Calculated properties

formula	symmetry	functional	result
Ag$_{5}$MnBr$_{12}$	C2/m	r2SCAN+rVV10	Ag 4d partial density of states at the Fermi level per eV per Ag atom 0.55; Mn 3d partial density of states at the Fermi level per eV per Mn atom 0.39; Br 4p partial density of states at the Fermi level per eV per Br atom 0.66
RhPdGa$_{2}$	P4/mmm	DFT-r2SCAN	Rh 4d partial density of states at the Fermi level per eV per Rh atom 0.61; Pd 4d partial density of states at the Fermi level per eV per Pd atom 0.25; Ga 4s partial density of states at the Fermi level per eV per Ga atom 0.13; Ga 4p partial density of states at the Fermi level per eV per Ga atom 0.24
VRu$_{3}$	Pmm2	DFT-r2SCAN	V 3d partial density of states at the Fermi level per eV per V atom 1.07; Ru 4d partial density of states at the Fermi level per eV per Ru atom 0.70
Ca5Cu2Ag	I4/mcm	DFT-r2SCAN	Ca 3d partial density of states at the Fermi level per eV per Ca atom 0.48; Cu 3d partial density of states at the Fermi level per eV per Cu atom 0.049; Ag 4d partial density of states at the Fermi level per eV per Ag atom 0.026
PtIrTe$_{6}$	R-3	r2SCAN+rVV10	Pt 5d partial density of states at the Fermi level per eV per Pt atom 0.14; Ir 5d partial density of states at the Fermi level per eV per Ir atom 0.25; Te 5s partial density of states at the Fermi level per eV per Te atom 0.021; Te 5p partial density of states at the Fermi level per eV per Te atom 0.37
Y$_{6}$BSe$_{3}$S$_{2}$	C2/m	DFT-r2SCAN	Y 4d partial density of states at the Fermi level per eV per Y atom 0.59; B 2p partial density of states at the Fermi level per eV per B atom 0.14; Se 4p partial density of states at the Fermi level per eV per Se atom 0.074; S 3p partial density of states at the Fermi level per eV per S atom 0.049
Y$_{2}$BiWO$_{8}$	Cmmm	DFT-r2SCAN	Y 4d partial density of states at the Fermi level per eV per Y atom 0.033; Bi 6s partial density of states at the Fermi level per eV per Bi atom 0.38; Bi 6p partial density of states at the Fermi level per eV per Bi atom 0.020; W 5d partial density of states at the Fermi level per eV per W atom 0.20; O 2p partial density of states at the Fermi level per eV per O atom 0.14
Ca$_{2}$Au$_{12}$Zn$_{5}$	R-3m	DFT-r2SCAN	Ca 3d partial density of states at the Fermi level per eV per Ca atom 0.38; Au 5d partial density of states at the Fermi level per eV per Au atom 0.077; Zn 3d partial density of states at the Fermi level per eV per Zn atom 0.007